First-principles data

Crystal  System  Functional  Remark  Smallest bond length d(O–Zn) [Å]  O-Zn bond length (max) [Å]  O–C bond length to the adsorbate [Å]
bare wurtzite ZnO(10-10)  surface O atom (bonded to 3 Zn, and to C of the adsorbate; 0.3 Å below the adsorbate-free surface's top heavy atom) beside intact adsorbed HCOOH, coverage 0.75 per nm²  r2SCAN+rVV10  at best metastable, as a reacted form is lower  1.97  2.04  1.47